DFT results

1. Al3Ru6NbTi2 [P-3m1, #164], (10-10) slab, 7.4 Å film: r2SCAN+SOC vacuum work function 4.13 eV
2. AlZnBa2 [R3m, #160]: PBEsol N(E) within ~0.4 eV of E_F 1.124 states/eV per atom